{"compound": "a single Co adatom on one layer of pseudomorphic Al on Ru(0001)", "method": "transition-state theory on RPBE with r2SCAN+rVV10's prefactor", "remark": "not checked against measurements; functionals disagree on its spin; the added element's arrangement is assumed", "hop frequency per pathway in the easiest direction at 25 °C [s⁻¹]": 2e+09, "hop frequency per pathway in the easiest direction at 100 °C [s⁻¹]": 9.2e+09, "hop frequency per pathway in the easiest direction at 250 °C [s⁻¹]": 5.3e+10, "hop frequency per pathway in the easiest direction at 400 °C [s⁻¹]": 1.4e+11}
{"compound": "a single Ru adatom on Cu(111) with Ga in a quarter of its top layer", "method": "transition-state theory on RPBE with r2SCAN+rVV10's prefactor", "remark": "not checked against measurements; the added element's arrangement is assumed", "hop frequency per pathway in the easiest direction at 25 °C [s⁻¹]": 3.2e+10, "hop frequency per pathway in the easiest direction at 100 °C [s⁻¹]": 7.4e+10}
{"compound": "one Cu adatom on strained Mo(110) (εxx = εyy = +1.5%)", "method": "transition-state theory on PBEsol with r2SCAN+rVV10's prefactor", "remark": "not checked against measurements", "hop frequency per pathway in the easiest direction at 25 °C [s⁻¹]": 2e+07, "hop frequency per pathway in the easiest direction at 100 °C [s⁻¹]": 1.8e+08, "hop frequency per pathway in the easiest direction at 250 °C [s⁻¹]": 2.2e+09, "hop frequency per pathway in the easiest direction at 400 °C [s⁻¹]": 8.6e+09}
{"compound": "single ruthenium adatom on Co(0001) whose surface layer is a quarter Pt", "method": "transition-state theory on r2SCAN+rVV10 with RPBE's prefactor", "remark": "not checked against measurements; the added element's arrangement is assumed", "hop frequency per pathway in the easiest direction at 25 °C [s⁻¹]": 850, "hop frequency per pathway in the easiest direction at 100 °C [s⁻¹]": 64000, "hop frequency per pathway in the easiest direction at 250 °C [s⁻¹]": 8.8e+06, "hop frequency per pathway in the easiest direction at 400 °C [s⁻¹]": 1.3e+08}
{"compound": "lone Cl ad-atom on W(110)", "method": "transition-state theory on RPBE with r2SCAN+rVV10's prefactor", "remark": "the same calculation in r2SCAN+rVV10 missed its lab check on barriers", "hop frequency per pathway in the easiest direction at 25 °C [s⁻¹]": 3e+10, "hop frequency per pathway in the easiest direction at 100 °C [s⁻¹]": 8.1e+10}
{"compound": "lone W ad-atom on Rh(100)", "method": "transition-state theory on RPBE with r2SCAN+rVV10's prefactor", "remark": "the same calculation in r2SCAN+rVV10 missed its lab check on barriers; the adatom is metastable, as it's lower once it enters or rearranges the surface", "hop frequency per pathway in the easiest direction at 25 °C [s⁻¹]": 3.7e-14, "hop frequency per pathway in the easiest direction at 100 °C [s⁻¹]": 5.7e-09, "hop frequency per pathway in the easiest direction at 250 °C [s⁻¹]": 0.0046, "hop frequency per pathway in the easiest direction at 400 °C [s⁻¹]": 8.6}